{"compound": "cubic Co4Ti4Sb3As", "space_group": "No. 215", "method": "PBE", "electron effective mass [m_e]": 2.34}
{"compound": "orthorhombic WCrLa4O12", "space_group": "No. 38", "method": "PBEsol+U", "remark": "doubtful", "electron effective mass [m_e]": 2.51}
{"compound": "rhombohedral scandium(III) chloride (ScCl3)", "space_group": "No. 148", "system": "nanosheet, 1 layer", "method": "vdW-DF-C09", "electron effective mass [m_e]": 2.30}
{"compound": "hexagonal ordered In0.5Ga0.5Se", "space_group": "No. 186", "system": "nanosheet, 1 layer", "method": "PBE+D3(BJ)", "electron effective mass [m_e]": 0.16}
{"compound": "monoclinic PbSrTl2I6", "space_group": "No. 12", "method": "PBEsol", "electron effective mass [m_e]": 0.33}
{"compound": "trigonal MoSeTe", "space_group": "No. 164", "system": "nanosheet, 1 layer", "method": "GLLB-SC", "electron effective mass [m_e]": 0.61}
{"compound": "otavite (CdCO3)", "space_group": "R-3c", "method": "GLLB-SC", "electron effective mass [m_e]": 0.60}
{"compound": "trigonal Zn3SSeTe", "space_group": "No. 156", "method": "PBE+D3(BJ)", "electron effective mass [m_e]": 0.12}
{"compound": "trigonal Pb3S2Se", "space_group": "No. 164", "method": "PBE", "remark": "doubtful", "electron effective mass [m_e]": 0.15}
{"compound": "rhombohedral Ga2AlInO6", "space_group": "No. 146", "method": "r2SCAN", "electron effective mass [m_e]": 0.27}
{"compound": "rhombohedral PtSn3Se2S6", "space_group": "No. 166", "method": "WC", "electron effective mass [m_e]": 0.63}
{"compound": "cubic SnRbCsCl6", "space_group": "No. 216", "method": "r2SCAN", "electron effective mass [m_e]": 0.57}
{"compound": "monoclinic SnGeSi6O16", "space_group": "No. 12", "method": "PBE+D3(BJ)", "electron effective mass [m_e]": 0.40}
{"compound": "monoclinic ReMoNbS6", "space_group": "No. 8", "system": "nanosheet, 3 layers", "method": "PBE", "electron effective mass [m_e]": 0.69}
{"compound": "CdCl2", "space_group": "P-4m2", "system": "sheet, 1 layer", "method": "LDA", "electron effective mass [m_e]": 0.58}
{"compound": "orthorhombic Cd4SeS2Te", "space_group": "No. 25", "method": "PBEsol", "electron effective mass [m_e]": 0.07}
{"compound": "rhombohedral ordered CdI1.5Cl0.5", "space_group": "No. 166", "system": "nanosheet, 3 layers", "method": "r2SCAN+D3(BJ)", "electron effective mass [m_e]": 0.43}
{"compound": "orthorhombic Sn3MgO4", "space_group": "No. 38", "method": "LDA", "electron effective mass [m_e]": 0.30}
{"compound": "3R-tungsten disulphide", "space_group": "No. 160", "method": "LDA (VWN)", "electron effective mass [m_e]": 0.51}
{"compound": "ε-InSe", "space_group": "P-6m2", "method": "PBE+D3(BJ)", "remark": "doubtful: the gap is so narrow that the bands may be inverted", "electron effective mass [m_e]": 0.06, "expt.": "InSe (phase not stated): electron mass 0.143 m_e"}
{"compound": "orthorhombic ordered Ge1.5Si1.5N4", "space_group": "No. 44", "method": "LDA", "electron effective mass [m_e]": 0.37}
{"compound": "rhombohedral InScO3", "space_group": "No. 148", "method": "LDA", "electron effective mass [m_e]": 0.43}
{"compound": "monoclinic CdMg3H2F6", "space_group": "No. 12", "method": "PBEsol", "electron effective mass [m_e]": 1.53}
{"compound": "trigonal platinum(IV) sulfide (PtS2)", "space_group": "No. 164", "system": "nanosheet, 2 layers", "method": "PBEsol", "electron effective mass [m_e]": 0.38}